Computed values

Within r²SCAN+U, orthorhombic SrCeO₂Br (space group Cmc2₁) is found to have a net magnetic moment of 0.20 μB/atom.
triclinic C₆H₁₁Cl₅OZr (space group P1̄) was studied in r²SCAN + spin-orbit coupling, where its valence spin splitting equals 0.00 meV, its valence spin splitting coefficient α equals 0.00 eV Å, its conduction spin splitting equals 0.00 meV and its conduction spin splitting coefficient α equals 0.00 eV Å.